Simulation summary

Crystal, Space group, System, Theory, Lowest zone-center optical phonon frequency (negative if imaginary) [cm-1]
cubic MoHf3CN3, Pm-3m, -, DFT (r2SCAN), 78.92
Nb2Ni3Co, R-3m, at 10 GPa, PET-MAD-S 1.6 (machine-learned potential), 44.30